Simulation summary

crystal; space group; case; method; remark; result
BaCa2LaNi; P4/mmm; neutral La-on-Ba antisite, 30-atom supercell, elemental reference states; r²SCAN; -; formation energy 0.31 eV
InAl3P3Sb; R3m; -; LDA; doubtful: it includes the strain energy of another functional's geometry; formation energy -0.33 eV/atom
MgVO3; Cmcm; -; vdW-DF; -; largest spin moment on one atom 0.979 μB
Nb2Pt; -; (101) film, thickness: approx. 12 Å; HSE12s; -; density of states within about 0.2 eV of the Fermi level 0.867 states/eV per atom
CaRhCoP2; I-4m2; neutral Rh-on-Co antisite, 25-atom supercell; r²SCAN+rVV10; -; "density of states within about 0.4 eV of the Fermi level 0.423 states/eV per atom; spin polarisation near the Fermi level 18.58 %; net spin moment of the cell 5.253 μB; largest spin moment on one atom 1.129 μB"
ilmenite-type zinc metagermanate; R-3; Zn-site Ni, 1/8 substitution; r²SCAN; -; "lattice constant a 4.961 Å; lattice constant c 13.83 Å; mean distance from the doped site to its 3 nearest neighbours 2.030 Å; change in volume per atom -0.376 %"
RuAl2; I4/mmm; Al-site Be, 1/18 substitution; mBEEF; -; substitution energy 0.83 eV
VCo3Ni4; I4/mmm; (100) surface, slab thickness = 5.2 Å; GGA-PBEsol; doubtful; "density of states within about 0.2 eV of the Fermi level 1.389 states/eV per atom; spin polarisation near the Fermi level -55.76 %; largest spin moment on one atom 1.897 μB"
Sc6IrRh3Cu2; Cm; -; r²SCAN; -; "density 7.396 g/cm³; mean distance to the nearest neighbour 2.783 Å; lattice constant a 9.186 Å; lattice constant b 6.364 Å; lattice constant c 7.272 Å; β of the conventional cell 108.5 °"
PdAgZn2; Fm-3m; (110) surface, slab thickness = 10.8 Å; HSE; -; density of states within about 0.2 eV of the Fermi level 0.279 states/eV per atom
CoCuAl; P3m1; -; PET-OMat-S (machine-learned potential); -; "elastic constant C44 54.45 GPa; Poisson's ratio (Hill average) 0.324"
Ba2Se3; I41md; (110) surface, slab thickness = 6.4 Å; GGA-PBEsol; -; surface energy 0.47 J/m2
Mg5CdS6; C2/m; (010) surface, slab thickness = 5.5 Å; r²SCAN; -; surface energy 1.16 J/m2
Ba2AgCu; P-1; neutral Ba vacancy (7-fold site), 32-atom cell; HSE; -; density of states within about 0.4 eV of the Fermi level 0.616 states/eV per atom
CaPt3Ga2; P6/mmm; -; HSE; -; "shear modulus (Hill average) 76.67 GPa; Young's modulus (Hill average) 195.8 GPa; elastic constant C11 244.9 GPa; elastic constant C12 80.12 GPa; elastic constant C13 92.58 GPa; elastic constant C33 304.3 GPa"
Sc4GeS2; P21/m; neutral Sc-site vacancy (next to 2 Ge, 3 S and 1 Sc), 28-atom supercell, elemental reference states; r²SCAN+rVV10+SOC; doubtful: it includes the strain energy of another functional's geometry; formation energy 2.24 eV
AgCu6; I4/mmm; Ag-site In, 1/5 substitution; HSE; -; substitution energy -0.24 eV
ScBiS3; P21/m; -; r²SCAN; -; calculated smallest direct gap 1.575 eV
ilmenite-type LiNbO3; R-3; Co substituting for Li, 25% Co; r²SCAN; -; "lattice constant a 5.215 Å; lattice constant c 14.06 Å; mean distance from the doped site to its 6 nearest neighbours 2.145 Å; change in volume per atom -0.843 %"
FrCuF3; I4/mcm; -; r²SCAN0; doubtful: the k-mesh, or the interpolation on it, may be too coarse; calculated gap between filled and empty levels 0.510 eV
ordered Mg0.5Zn0.5Ni2; F-43m; Zn-site Ag, 1/4 substitution; HSE; -; density of states within about 0.4 eV of the Fermi level 0.613 states/eV per atom
Ag2MoBr6; R-3; -; r²SCAN; -; magnetic moment 0.22 μB/atom
Ta2WCo9; -; (0001) film, film thickness ~12 Å, {111}-oriented with respect to the parent cubic axes; OFR2; -; density of states within about 0.2 eV of the Fermi level 1.128 states/eV per atom
Ir2Ni; I4/mmm; (001) surface, slab thickness = 21.6 Å; GGA-PBEsol; -; surface energy 3.39 J/m2